When a 5-layer stack of MoS2 in AbA CaC AcA BaB AbA stacking (sites lettered from the bottom, anions in capitals) is calculated with optB86b-vdW (remark: not checked against measurements; this method probably binds layers somewhat too strongly), the interlayer binding energy (per interface) is 25.28 meV/Å².
We ran harmonic transition-state theory on RPBE//rev-vdW-DF2 on the reaction Rh(MeCp)(chd)* → Rh(MeCp)* + chd* on Rh(211) precovered with 7.3 CO per nm² (1.78 nm² cell, chd: 1,3-cyclohexadiene) (remark: the saddle has no imaginary mode on a rigid slab; the layer rearranges into a higher form than its reference, and a lower one may exist; the saddle is mainly another motion than the bond's breaking; may be too fast, as any rise to the separated fragments isn't counted; the reactant is unbound in this method, so this means little) and found that its log10 of the forward rate constant in s⁻¹ (200 °C) is -14.0, its log10 of the forward rate constant in s⁻¹ (300 °C) is -9.4 and its log10 of the forward rate constant in s⁻¹ (400 °C) is -6.2.
When a Si atom (bonded to 1 F at 1.61 Å and 3 Si at 2.33 to 2.37 Å; bonded to the added F; 0.6 Å into the Si from the interface) at a Si dangling bond (backed by three Si, a model of the Pb1 centre) with added F (charge 0; at the interface) in a stack of SiO2/Si(001) structure after nitridation is calculated with PBEsol ΔSCF on HSE06 geometries (remark: atoms' shifts narrowly missed their lab check; one small model of the interface; the frozen core made Si's shifts 12% too large in test molecules), the core-level Si 2p binding-energy shift (relative to the mean line inside the Si without the defect) is 1.03 eV, the initial-state part of the Si 2p shift (relative to the mean line inside the Si without the defect) is 0.55 eV and the final-state (screening) part of the Si 2p shift (relative to the mean line inside the Si without the defect) is 0.48 eV.
We ran r2SCAN on an added W atom in a-SiN:H (H content 20 at.%) (charge state q = +2, lowest-energy site per supercell, averaged over supercells) (remark: the glass is a bond-switching model) and found that its Bader charge of W is 1.55 e and its net spin moment is 0.5 μB.
We ran LAK on r2SCAN geometries on GaSb (F-43m) with S on 1.56% of the Sb sites (2.7×10²⁰ cm⁻³) (periodic array of neutral dopants, at the undoped r2SCAN+rVV10 lattice, no spin-orbit coupling) (remark: not checked against measurements) and found that its shift of the valence band edge on doping (aligned at the host's cores) is -0.039 eV, its spectral weight kept by the valence band edge is 97 % and its share of the valence band edge on S is 0.4 %.
When the band of the rock of CH3 bonded to Ga (2 modes per cell) at the reacting site after the step AlMe2* → AlMe* + Me* (earlier: AlMe3 monomer dissociates at its bond to Me) on bare amorphous InGaZnO4 (1.2 nm² supercell) is calculated with PBEsol (remark: such values missed their lab check in r2SCAN+rVV10; one small patch, and a learned potential made the glass; the product may have lower forms), the harmonic wavenumber (intensity-weighted mean) is 744 cm-1.
We ran RPBE//r2SCAN+rVV10 on the ligand transfer F* + HI → I* + HF, which hands I to a top Al atom (originally bonded to 4 F and 2 O) on amorphous-phase AlOF (surface unit cell of 1.39 nm²) (remark: not checked against measurements; one site of one small amorphous model; the starting site has a lower form) and found that its adsorption energy before reaction (negative if bound) is -0.06 eV, its reaction energy (from the separated reactants to the separated products) is 0.68 eV, its reaction energy (from the separated reactants to the adsorbed products, before desorption) is 0.98 eV and its desorption energy of the gaseous product is -0.30 eV.
When a surface Zr atom (bonded to 6 O, and to O of the adsorbate; 1.1 Å below the adsorbate-free surface's top heavy atom; one of 3 alike) beside reacted Ti(OiPr)4 (split into C9H21O3Ti (on O and Zr) and C3H7O (on Zr)) on bare m-ZrO2(-111) surface (surface concentration Γ = 0.56 nm⁻²) is calculated with r2SCAN+rVV10 (remark: other products may be lower), the shortest bond length Zr-O is 2.07 Å, the longest bond length Zr-O is 2.23 Å and the bond length Zr-O (to the adsorbate) is 2.28 Å.